FeKTe2 (C2/c), (010)-plane biaxial strain: +1.5% by DFT-HSE06 → theoretical electronic band gap 1.37 eV
TlHF2 (P4/mmm) by DFT-PBEsol → theoretical electronic band gap 0.00 eV